| Formula | Space group | System | Method | Remark | Result |
|---|---|---|---|---|---|
| SiO₂(101) (α-cristobalite, single SiOH: 4.9 nm⁻²) | - | N atom (in C7H14HfN3; bonded to 2 C and Hf; accepting an H bond from O) of the adsorbed product of the step O-Hf(C5H5)(NMe2)2* + N2H4 → O-Hf(C5H5)(NMe2)(NHNH2)* + HNMe2 (earlier: HfCp(NMe2)3 binds at O-H and loses NMe2 as HNMe2), coverage = 0.61/nm2 | HSE06 ΔSCF on r²SCAN+rVV10 geometries | not checked against measurements; the product may have lower forms | core-level N 1s binding-energy shift relative to N bonded to 2 C and Hf in gaseous HfCp(NMe2)3, a mean over 3 such atoms 0.72 eV |
| fully strained Al₀.₂₅Ga₀.₇₅N on (0001) GaN | - | N atom (bonded to 4 Ga at 1.91 to 1.99 Å; 2.3 Å from the defect's centre; 3.6 Å into the GaN from the interface at the N face (000-1) of GaN) at interstitial H (charge -1; 2.3 Å into the GaN from the interface at the N face (000-1) of GaN) in a stack | PBEsol ΔSCF on HSE06 geometries | atoms' shifts narrowly missed their lab check; one small model of the interface; the alloy is an ordered stand-in | N 1s XPS peak shift towards higher binding energy from the mean peak position inside defect-free GaN -0.56 eV; initial-state N 1s CLS vs. the mean line of the defect-free GaN interior -0.52 eV; screening part of ΔBE(N 1s) vs. avg. BE inside defect-free GaN -0.04 eV |
| Si(100)-(2×1), with one OH and one H on each dimer, and every OH on the same side of the row | - | N atom (in C6H18N3Sn; bonded to 2 C and Sn; one of 3 alike) of the adsorbed product of the step O-H* + Sn(NMe2)4 → O-Sn(NMe2)3* + HNMe2, coverage 0.85 per nm² | PBEsol ΔSCF on r²SCAN+rVV10 geometries | not checked against measurements; the surface is metastable, as it has a lower form; the product may have lower forms | ΔBE(N 1s) relative to N bound to 2 C and Sn in TDMASn vapor -0.18 eV |
| sinoite (Si₂N₂O) | - | phosphorus–phosphorus complex (P_Si–P_Si), charge 0, atom: N with 1 P at 1.53 Å and 1 Si at 1.66 Å, 1.5 Å from the defect | HSE06 ΔSCF on r²SCAN geometries | such values missed their lab check | N 1s core-level shift (CLS) referenced to the ideal bulk crystal -1.37 eV |
| (-111) face of monoclinic-phase HfO₂ hydroxylated to 2.3 terminal and 2.3 bridging OH nm⁻² with 2.3 coadsorbed H₂O nm⁻² | - | N atom (in C12H33HfN4; bonded to H, 2 C and Hf) of reacted Hf(NEtMe)4 (turned into C12H33HfN4 (with H from the slab, on Hf and O)), coverage = 0.76/nm2 | r²SCAN ΔSCF on r²SCAN+rVV10 geometries | not checked against measurements; other products may be lower | XPS chemical shift of N 1s referenced to N bonded to 2 C and one Hf in TEMAHf vapor 1.86 eV; nitrogen 1s chemical shift (initial-state part only) vs. N bonded to 2 C and Hf in gas-phase tetrakis(ethylmethylamino)hafnium 2.19 eV; final-state component of ΔBE(N 1s) vs. N bound to 2 C and Hf in Hf(NEtMe)4(g) -0.33 eV |
| hydroxylated anatase TiO2(001), with 4.7 terminal OH per nm² | - | N atom (in C8H20N2Ti; bonded to 2 C and Ti; one of 2 alike) of the adsorbed product of the step O-H* + O-Ti(NEt2)3* → (O)2Ti(NEt2)2* + HNEt2 (earlier: Ti(NEt2)4 binds at O-H and loses NEt2 as HNEt2), coverage 0.78 per nm² | r²SCAN ΔSCF on r²SCAN+rVV10 geometries | not checked against measurements; the real surface's full reconstruction is left out; the product may have lower forms | core-level N 1s binding-energy shift (relative to N bonded to 2 C and Ti in gaseous Ti(NEt2)4) 0.53 eV; initial-state part of the N 1s shift (relative to N bonded to 2 C and Ti in gaseous Ti(NEt2)4) 1.53 eV; final-state (screening) part of the N 1s shift (relative to N bonded to 2 C and Ti in gaseous Ti(NEt2)4) -1.00 eV |
| clean p(2×2)-reconstructed Si₀.₅Ge₀.₅(100) surface with asymmetric dimers | - | N atom (bonded to 3 Si, and to Si of the surface) of intact adsorbed trisilylamine, coverage = 0.82/nm2 | r²SCAN ΔSCF on r²SCAN+rVV10 geometries | not checked against measurements; one random arrangement of the alloy; at best metastable, as a reacted form is lower | shift in N 1s core ionisation energy relative to nitrogen attached to 3 Si in SiH₃(NSi₂H₆) gas 0.28 eV; initial-state N 1s chemical shift referenced to N bonded to 3 Si atoms in the free SiH₃(NSi₂H₆) molecule 2.53 eV; N 1s final-state shift (screening part only) vs. N bonded to 3 Si in SiH₃(NSi₂H₆)(g) -2.25 eV |
| bare C54-TiSi2(001) | - | N atom (bonded to 2 C and Si) of intact adsorbed SiH3(NiPr2), coverage 0.64 per nm² | PBEsol ΔSCF on r²SCAN+rVV10 geometries | not checked against measurements; the thin slab distorts; the surface is metastable, as it has a lower form; a bond of the surface opens | vacuum-referenced N 1s BE shift (adsorbate-free substrate's work function added) from the gas-phase SiH₃(NiPr₂) value for N with bonds to 2 C and Si -1.82 eV |
| AlN(10-10) (clean surface) | - | N atom (in H7NSi3; bonded to 3 Si) of reacted trisilylamine (split into H7NSi3 (on N) and 2 × H (on Al)), coverage = 1.08/nm2 | r²SCAN ΔSCF on r²SCAN+rVV10 geometries | not checked against measurements; other products may be lower | shift in N 1s core ionisation energy relative to nitrogen attached to 3 Si in SiH₃(NSi₂H₆) gas -0.86 eV; initial-state N 1s chemical shift referenced to N bonded to 3 Si atoms in the free SiH₃(NSi₂H₆) molecule 0.49 eV; N 1s final-state shift (screening part only) vs. N bonded to 3 Si in SiH₃(NSi₂H₆)(g) -1.35 eV |
| Si₄O₅N₂ film on the Si(001) substrate | - | N atom (bonded to 2 Si at 1.61 Å with an angle of 157°; 3.7 Å from the defect's centre; 1.7 Å into the amorphous Si4O5N2 from the interface) at an N vacancy (charge -1; 1.6 Å into the amorphous Si4O5N2 from the interface) in a stack | r²SCAN ΔSCF on HSE06 geometries | atoms' shifts narrowly missed their lab check; one small model of the interface | N 1s core-level shift relative to the same atom in the defect-free structure -3.36 eV |
| Si₃N₄/GaN stack with interfaces on the polar GaN faces | - | N atom (bonded to 1 N at 1.61 Å and 2 Si at 1.69 to 1.78 Å; 0.0 Å from the defect's centre; 3.6 Å into the amorphous Si3N4 from the interface at the Ga face (0001) of GaN) at an N dangling bond (backed by two Si) (charge +1; 3.6 Å into the amorphous Si3N4 from the interface at the Ga face (0001) of GaN) in a stack | r²SCAN ΔSCF on HSE06 geometries | atoms' shifts narrowly missed their lab check; one small model of the interface | N 1s core-level shift relative to the same atom in the defect-free structure 1.12 eV |
| hydroxylated hexagonal La₂O₃(0001) with a surface OH concentration of 10.0 × 10¹⁴ cm⁻² | - | N atom (in C4H13N2OZr; bonded to 2 C and Zr; accepting an H bond from O; one of 2 alike) of the adsorbed product of the step O-Zr(NMe2)3* + H2O → O-Zr(NMe2)2(OH)* + HNMe2 (earlier: Zr(NMe2)4 binds at O-H and loses NMe2 as HNMe2), coverage = 0.83/nm2 | HSE06 ΔSCF on r²SCAN+rVV10 geometries | not checked against measurements; one of several forms of this termination; the surface is metastable, as it has a lower form; the product may have lower forms; a little less sure, as it converged slowly | binding-energy shift of the N 1s photoelectron peak relative to the N site bonded to 2 C and Zr in the gas-phase TDMAZ precursor -1.96 eV |
| hydroxylated monoclinic ZrO2(-111), with 4.5 bridging OH per nm² | - | N atom (in C4H13HfN2O; bonded to 2 C and Hf) of the adsorbed product of the step O-Hf(NMe2)3* + H2O → O-Hf(NMe2)2(OH)* + HNMe2 (earlier: Hf(NMe2)4 binds at O-H and loses NMe2 as HNMe2), coverage 0.75 per nm² | HSE06 ΔSCF on r²SCAN+rVV10 geometries | not checked against measurements; the product may have lower forms | N 1s CLS vs. the N site with one Hf and 2 C as bonded neighbours in gas-phase TDMAHf -0.59 eV |
| wurtzite GaN | P63mc | Li on Ga's site next to interstitial F, charge -1, atom: N with 1 F at 1.49 Å and 3 Ga at 1.95 to 1.99 Å, 1.5 Å from the defect | r²SCAN ΔSCF | such values missed their lab check | N 1s core-level shift (CLS) referenced to the ideal bulk crystal 1.68 eV; initial-state contribution to the N 1s core-level shift relative to the perfect crystal 1.73 eV; final-state relaxation contribution to the N 1s BE shift from the perfect-lattice value -0.05 eV |
| amorphous InGaZnO4 with 6.9 OH per nm² | - | N atom (in C3H10NOSn; bonded to 2 C and Sn, and to Ga of the surface) of the adsorbed product of the step O-SnMe(NMe2)2* + H2O → O-SnMe(NMe2)(OH)* + HNMe2 (earlier: SnMe(NMe2)3 binds at O-H and loses NMe2 as HNMe2), coverage 0.86 per nm² | r²SCAN ΔSCF on r²SCAN+rVV10 geometries | not checked against measurements; one small patch, and a learned potential made the glass; the surface is metastable, as it has a lower form; the product may have lower forms | core-level N 1s binding-energy shift (relative to N bonded to 2 C and Sn in gaseous SnMe(NMe2)3) 0.70 eV; initial-state part of the N 1s shift (relative to N bonded to 2 C and Sn in gaseous SnMe(NMe2)3) 1.73 eV; final-state (screening) part of the N 1s shift (relative to N bonded to 2 C and Sn in gaseous SnMe(NMe2)3) -1.03 eV |
| Si3N4 on the polar faces of Al0.25Ga0.75N | - | N atom (bonded to 1 H at 1.02 Å and 2 Si at 1.75 to 1.81 Å; 2.7 Å from the defect's centre; 2.2 Å into the amorphous Si3N4 from the interface at the N face (000-1) of Al0.25Ga0.75N) at an N vacancy (charge 0; spin moment 1 μB; 3.7 Å into the amorphous Si3N4 from the interface at the N face (000-1) of Al0.25Ga0.75N) in a stack | r²SCAN ΔSCF on HSE06 geometries | atoms' shifts narrowly missed their lab check; one small model of the interface; the mean of any spin-split line; the carrier is trapped on other atoms nearby; includes this model's interface dipole | N 1s XPS peak shift towards higher binding energy from the mean peak position inside defect-free Al₀.₂₅Ga₀.₇₅N 0.60 eV |
| clean Cu(100) surface | - | N atom (bonded to N and O, and to Cu of the surface) of intact adsorbed N2O, coverage = 0.99/nm2 | PBEsol ΔSCF on r²SCAN+rVV10 geometries | not checked against measurements; at best metastable, as a reacted form is lower | core-level N 1s binding-energy shift (relative to N bonded to N and O in gaseous N2O, after adding the adsorbate-free surface's work function) -7.75 eV |
| β-Si₃N₄ (0001) with surface densities of 6.0 nm⁻² for NH₂ and 6.0 nm⁻² for NH | - | N atom (in a molecule with no bond to the surface; bonded to 2 C and Hf; one of 4 alike) of intact adsorbed Hf(NEt2)4, coverage = 0.67/nm2 | PBEsol ΔSCF on r²SCAN+rVV10 geometries | not checked against measurements | ΔBE N 1s vs. TDEAH(g), N bonded to 2 C and Hf -0.71 eV |
| SiO2 on the polar faces of Al0.25Ga0.75N | - | N atom (bonded to 1 Si at 1.78 Å, 1 Al at 1.99 Å and 2 Ga at 2.01 to 2.02 Å; bonded to the added Si; 1.3 Å into the Al0.25Ga0.75N from the interface at the metal face (0001) of Al0.25Ga0.75N) at a Ga dangling bond (backed by three N) with Si in place of the Ga (charge +1; spin moment 1 μB; 0.8 Å into the Al0.25Ga0.75N from the interface at the metal face (0001) of Al0.25Ga0.75N) in a stack | HSE06 ΔSCF | atoms' shifts narrowly missed their lab check; one small model of the interface; the mean of any spin-split line | N 1s XPS peak shift towards higher binding energy from the mean peak position inside defect-free Al₀.₂₅Ga₀.₇₅N 0.98 eV |
| W(110) with one threefold-site O atom per two top-layer W atoms (2×1 periodicity) | - | N atom (in NH2; bonded to 2 H, and to 2 W of the surface) of the adsorbed product of the step NH3 → NH2* + H* (NH3 dissociates at a bond to H), coverage = 0.88/nm2 | PBEsol ΔSCF on r²SCAN+rVV10 geometries | not checked against measurements; the product may have lower forms | XPS chemical shift of N 1s vs. N bonded to 3 H in NH₃(g) (adsorbate-free surface work function added) -2.07 eV |
| Ru(0001) surface with a monolayer of hydrogen adsorbed at fcc hollow sites | - | N atom (bonded to 2 C and Si) of intact adsorbed SiH3(NMe2), coverage = 0.99/nm2 | PBEsol ΔSCF on r²SCAN+rVV10 geometries | not checked against measurements | core-level N 1s binding-energy shift (relative to N bonded to 2 C and Si in gaseous SiH3(NMe2), after adding the adsorbate-free surface's work function) -0.76 eV |
| TiN(001)/amorphous SiO₂/TiN(001) with an excess of 1.7 O atoms nm⁻² | - | N atom (bonded to 5 Ti at 2.04 to 2.11 Å; 2.1 Å from the defect's centre; 2.2 Å into the electrode from the electrode's outer plane) at a Ti vacancy (in the electrode's outer plane) in a stack | r²SCAN ΔSCF | atoms' shifts narrowly missed their lab check; one small model of the interface | N 1s core-level shift relative to the same atom in the defect-free structure -0.73 eV |
| diamond-cubic Ge | Fd-3m | N on Ge's site next to Sb on Ge's site, at the measured lattice, charge 0, atom: N with 3 Ge at 1.94 to 1.95 Å, part of the defect | HSE06 ΔSCF on r²SCAN geometries | such values missed their lab check; one k-point can split like atoms by about 0.3 eV | N 1s XPS chemical shift vs. N on the Ge site (q = -1) 0.24 eV |
| TaN(001)/amorphous HfO₂/TaN(001) with an excess of 4.8 O atoms nm⁻² | - | N atom (bonded to 5 Ta at 2.02 to 2.32 Å; 2.3 Å from the defect's centre; 1.4 Å into the electrode from the electrode's outer plane) at interstitial O (3.2 Å into the electrode from the electrode's outer plane) in a stack | r²SCAN ΔSCF | atoms' shifts narrowly missed their lab check; one small model of the interface; the stack has a lower, rebuilt form; includes a wider rearrangement of the stack | N 1s core-level shift relative to the same atom in the defect-free structure -1.16 eV |
| α-SnO | P4/nmm | N on O's site next to a vacancy of O, charge +1, atom: N with 4 Sn at 2.15 to 2.24 Å, part of the defect | HSE06 ΔSCF on r²SCAN geometries | such values missed their lab check | N 1s XPS chemical shift vs. N on the O site (q = -1) 0.63 eV |
| m-phase ZrO₂(010) film between TiN(001) contacts with 5.5 added oxygen atoms per square nanometer | - | N atom (bonded to 4 Ti at 1.94 to 2.29 Å and 1 La at 2.40 Å; bonded to the added La; 0.3 Å into the electrode from the electrode's outer plane) at La on Ti's site (0.6 Å outside the electrode's outer plane) in a stack | LAK ΔSCF on r²SCAN geometries | atoms' shifts narrowly missed their lab check; one small model of the interface | N 1s core-level shift relative to the same atom in the defect-free structure -0.46 eV |
| clean Ir(111) surface | - | N atom (bonded to 2 C and Hf) of intact adsorbed HfCp(NMe2)3, coverage = 0.98/nm2 | PBEsol ΔSCF on r²SCAN+rVV10 geometries | not checked against measurements; partly dissociated, with a bond stretched by over 18%; the hole is probably overscreened in this small cell; a charge-transfer final state, so the main line may lie higher | core-level N 1s binding-energy shift (relative to N bonded to 2 C and Hf in gaseous HfCp(NMe2)3, a mean over 3 such atoms, after adding the adsorbate-free surface's work function) 0.36 eV |